compound & space group & method & Ag 4d projected DOS at the Fermi level (states/eV per Ag atom) & Si 3p projected DOS at the Fermi level (states/eV per Si atom) & Te 5s projected DOS at the Fermi level (states/eV per Te atom) & Te 5p projected DOS at the Fermi level (states/eV per Te atom) \\
\hline
Ag$_5$Si$_2$Te$_7$ & Cc & r2SCAN+rVV10 & 0.22 & 0.050 & 0.005 & 0.70 \\